Simulation summary

[r2SCAN + transition-state theory] interstitial H in amorphous InGaZnO4 of low density (5.24 g/cm³), 168-atom sample no. 5 (remark: a learned potential made the glass; not checked against measurements): proton/deuteron diffusivity ratio (100 °C) = 2.8, proton/deuteron diffusivity ratio (200 °C) = 2.3, proton/deuteron diffusivity ratio (300 °C) = 2.0, proton/deuteron diffusivity ratio (400 °C) = 1.8